Computed values

A sheet of BiSbSe2Te (-1% biaxial strain in its plane) was studied in SCAN, where its electron affinity equals 4.75 eV.